Computed values

Se substituting for P in CaRuFeP2 [I-4m2] (1 in 10) was studied in r2SCAN meta-GGA, where its lattice constant a equals 3.928 Å, its lattice constant c equals 10.19 Å, its mean distance from the doped site to its 4 nearest neighbours equals 2.369 Å and its change in volume per atom equals 2.838 %.
BiCaBa2O6 [#148] was studied in r2SCAN meta-GGA, where its lattice constant a equals 6.151 Å and its lattice constant c equals 14.79 Å.
Within r2SCAN meta-GGA, Re at the Ge position in stannite-type ZnCu2GeTe4 (site fraction 1/5) is found to have a lattice constant a of 6.017 Å, a lattice constant c of 11.98 Å, a mean distance from the doped site to its 4 nearest neighbours of 2.560 Å and a change in volume per atom of -0.481 %.
Within r2SCAN meta-GGA, Ga at the Zn position (site 3 of 5) in Zn5MgS5Se [#6] (site fraction 1/20) is found to have a lattice constant a of 6.728 Å, a lattice constant b of 3.890 Å, a lattice constant c of 9.528 Å, a mean distance from the doped site to its 4 nearest neighbours of 2.435 Å and a change in volume per atom of 0.975 %.
Within r2SCAN meta-GGA, Al at the Ge position in Fe3Zr2Ge [#194] (site fraction 1/6) is found to have a lattice constant a of 5.018 Å, a lattice constant c of 8.316 Å, a mean distance from the doped site to its 6 nearest neighbours of 2.552 Å and a change in volume per atom of 0.098 %.
NiSnSb [R-3m] was studied in r2SCAN meta-GGA, where its lattice constant a equals 4.523 Å and its lattice constant c equals 21.15 Å.
YCaAsS [#160] was studied in HSE06 hybrid DFT, where its lattice constant a equals 4.088 Å, its lattice constant c equals 20.09 Å, its density equals 4.043 g/cm³, its mean distance to the nearest neighbour equals 2.867 Å and its mean distance from As to its 6 nearest neighbours equals 2.882 Å.
Ta at the Y position in Ag6YMg [#12] (site fraction 1/4) was studied in r2SCAN meta-GGA, where its lattice constant a equals 9.384 Å, its lattice constant b equals 4.164 Å, its lattice constant c equals 8.395 Å, its mean distance from the doped site to its 12 nearest neighbours equals 2.909 Å and its change in volume per atom equals -2.217 %.
Within r²SCAN+D3(BJ), ordered Sb2Se0.5Te2.5 [#160] is found to have a lattice constant a of 4.236 Å and a lattice constant c of 61.11 Å.
Within r2SCAN meta-GGA, N substituting for O (site 4 of 4) in TiSi3O8 [P2/m] (12.5% N) is found to have a lattice constant a of 4.314 Å, a lattice constant b of 2.755 Å, a lattice constant c of 8.677 Å, a mean distance from the doped site to its 3 nearest neighbours of 1.827 Å and a change in volume per atom of 1.841 %.
Ti5Se4 [I4/m] was studied in r2SCAN meta-GGA, where its lattice constant a equals 9.682 Å and its lattice constant c equals 3.495 Å.
Within r2SCAN meta-GGA, Ga substituting for Pb in PbSi3 [P-4m2] (1 in 8) is found to have a lattice constant a of 4.038 Å, a lattice constant c of 5.849 Å, a mean distance from the doped site to its 4 nearest neighbours of 2.411 Å and a change in volume per atom of -1.935 %.